When Na2NiO2 (I4/mmm, No. 139) is calculated with LAK (remark: not the ground state), the calculated band gap is 1.2 eV.